Calculated properties

crystal & space group & system & method & remark & electron effective mass [m_e] \\
\hline
Ba$_{2}$MgSeO$_{6}$ & Fm$\bar{3}$m, cubic & - & OFR2 & - & 0.29 \\
MgSrO4 & C2/m & at 12 GPa & DFT-PBEsol & - & 0.79 \\
HgSiCl$_{6}$ & R$\bar{3}$, rhombohedral & - & DFT-r2SCAN & - & 0.49 \\
Zn$_{3}$STe$_{2}$ & P3m1, trigonal & - & PBEsol+D3 & - & 0.12 \\
BScN$_{2}$ & P$\bar{3}$m1, trigonal & - & r2SCAN+rVV10 & - & 0.84 \\
Ga5N2P2As & C2221 & - & GLLB-SC & - & 0.11 \\
RbRhSe2 & R-3m & - & DFT-PBEsol & - & 0.26 \\
high-temperature La$_{2}$WO$_{6}$ & - & (001) biaxial strain, ε = -1.5% & DFT-r2SCAN & - & 1.49 \\
carbon disulphide & Pbcn, orthorhombic & external pressure of 6 GPa & EV93 & doubtful & 0.88 \\
dipotassium oxide & Pnma, orthorhombic & - & DFT-r2SCAN & - & 0.40 \\
Zn$_{2}$TeSO$_{8}$ & P$\bar{4}$m2, tetragonal & - & DFT-HSE06 & - & 0.55 \\
HgAl$_{4}$As$_{4}$S & R3m, rhombohedral & - & DFT-r2SCAN & - & 0.16 \\